{"formula": "3C-silicon carbide", "sg": "F-43m", "case": "Co at the Si position (Co_Si), 3C polytype, charge -1, spin 2, about D2d symmetry, nucleus: C with 3 Si at 1.85 Å and 1 Co at 1.99 Å, 1.99 Å from the atom with the most spin, mean of 4 alike", "xc": "r2SCAN on HSE06 geometries", "Voronoi spin population of the atom [electrons]": 0.199}
{"formula": "HfO2", "sg": "Pca21", "case": "La on Hf's site next to Si on Hf's site, charge 0, spin 1/2, about C1 symmetry, nucleus: Si with 4 O at 1.66 to 1.70 Å, part of the defect, 3.01 Å from the atom with the most spin", "xc": "DD-PBE0 on HSE06 geometries", "remark": "a lower, rearranged state exists; the electron may be partly the host's own", "Voronoi spin population of the atom [electrons]": -0.002}
{"formula": "baddeleyite (zirconium dioxide)", "case": "S at the O position (S_O), charge +1, spin 1/2, on the O site with 3 Zr at a mean 2.09 Å, about C1 symmetry, nucleus: Zr with 6 O at 2.06 to 2.27 Å and 1 S at 2.45 Å, 2.45 Å from the atom with the most spin", "xc": "PBEsol on HSE06 geometries", "remark": "this charge is never the stable one", "Voronoi spin population of the atom [electrons]": 0.015}